Computed values

Within r2SCAN+SOC, a neutral S vacancy (site 6 of 6) in MgCd4HgS6 (Cm) (36-atom cell, from the pure elements) (remark: doubtful: it includes the strain energy of another functional's geometry) is found to have a formation energy E_f of 3.09 eV.